1. monoclinic Li4SiGeO6 [Cm, No. 8], (010) face, 9.5 Å thick: WC electron affinity (EA) 1.78 eV
2. orthorhombic NiPdGe2 [Pmn2_1, No. 31]: DFT (PBE) V/N 15.3 Å³/atom
3. SrMg [Pm-3m], (110) surface, 11.8 Å film: PET-OMAD-S (machine-learned potential) surface energy σ 0.39 J/m²
4. tetragonal WGeSi [I4mm, No. 107], (110) face, 6.9 Å thick: DFT (PBEsol) (remark: doubtful) DOS within ~0.2 eV of EF 0.622 states/eV per atom
5. trigonal ordered InSe0.5S0.5 [P-3m1, No. 164], 2D slab, thickness 1 layer: PBE+D3(BJ) (remark: doubtful) ionization potential (IP) 6.30 eV
6. WMoC [Pna21], (010) surface, 6.1 Å film: DFT (PBE) DOS within ~0.2 eV of EF 0.734 states/eV per atom
7. HfZr3O8 [Pmm2], neutral Zr vacancy (site 2 of 2), 24-atom cell, from the pure elements: DFT (PBE) defect formation enthalpy ΔHf 15.87 eV
8. tetragonal Sn2Au4K [I4/mcm, No. 140], substitutional lanthanum impurity at the potassium site, 1 out of 4: r2SCAN+rVV10 (remark: doubtful: it includes the strain energy of another functional's geometry) substitutional energy -1.01 eV
9. monoclinic ScInO3 [C2/m, No. 12], (100) face, 11.6 Å thick: SevenNet-0 (machine-learned potential) surface energy σ 0.80 J/m²
10. Sc3InN4 [Pmmm], Cd substituting for In, 1 in 4: DFT (PBE) (remark: doubtful) cell spin magnetic moment 0.275 μ_B, maximum atom-resolved spin moment 0.032 μ_B
11. monoclinic SnGeSeTe [Pm, No. 6]: r2SCAN+rVV10 average interlayer spacing 5.744 Å
12. orthorhombic ordered Si0.5Ge0.5 [Cmc2_1, No. 36], biaxially strained by +2.4% in the (10-10) plane: GFN1-xTB (tight binding) (remark: doubtful) calculated widest gap in the density of states around EF 0.422 eV, calculated HOMO-LUMO gap 0.422 eV [expt.: Si0.5Ge0.5 (alloy, amorphous): optical gap 1.45 eV (film, hydrogenated a-Si,Ge:H, about 50 at.% Ge, glow discharge, Tauc plot)]
13. tetragonal ordered Sn0.5Si0.5O2 [P-42_1m, No. 113]: DFT (PBE) calculated bandgap 1.22 eV
14. orthorhombic In2YN3 [Immm, No. 71], (010) face, 9.6 Å thick: PBE+rVV10L (remark: doubtful: it includes the strain energy of another functional's geometry) surface energy σ 0.98 J/m²
15. Cu2Mg Laves phase, neutral copper-on-magnesium antisite, calculated in a cell of 24 atoms: PBE+D3(BJ) DOS within ~0.4 eV of EF 0.365 states/eV per atom
16. triclinic Al2GaInSe6 [P1, No. 1], neutral selenium monovacancy (site 5 of 6), calculated in a cell of 30 atoms: hybrid DFT (HSE06) calculated widest gap in the density of states around EF 1.686 eV, calculated HOMO-LUMO gap 1.686 eV
17. monoclinic Cd6SeSTe4 [Cm, No. 8]: LAK direction-averaged hole mass mh (harmonic mean) 0.251 mₑ
18. InTe [I4/mmm], P substituting for Te, under +1% of biaxial strain in the (001) plane, 6.25% P: DFT (LDA) length of lattice vector a 4.341 Å, unit cell dimension c 6.027 Å, average bond length at the dopant site (6 nearest neighbors) 2.812 Å, relative variation of the volume per atom -0.753 %
19. rhombohedral CrNaSSe [R3m, No. 160], (11-20) face, 5.5 Å thick: DFT (PBE) mean distance to the closest neighbouring atom 2.486 Å, height difference between the highest and lowest nuclei in the film 4.189 Å, shortest interatomic distance d_min 2.287 Å
20. trigonal Zr2HfCN2 [P3m1, No. 156], neutral zirconium monovacancy (next to 6 N), calculated in a cell of 24 atoms: BLYP DOS within ~0.4 eV of EF 0.189 states/eV per atom
21. monoclinic Cd3SSeTe [Cm, No. 8], (010) face, 8.8 Å thick: DFT (LDA) electron affinity (EA) 4.59 eV
22. cubic Ni5Ti [F-43m, No. 216], neutral nickel-on-titanium antisite, calculated in a cell of 24 atoms: DFT (r2SCAN) DOS within ~0.4 eV of EF 1.250 states/eV per atom
23. monoclinic ordered Mg0.5Cd0.5Cl2 [C2/m, No. 12], 2D slab, thickness 1 layer: PBE+D3(BJ) ionization potential (IP) 7.91 eV
24. VOCl, Se substituting for Cl in a sheet, 12.5% Se: DFT (PBEsol) distance between the outermost atomic planes 5.258 Å, average bond length at the dopant site (2 nearest neighbors) 2.335 Å, relative change in area per atom -1.135 %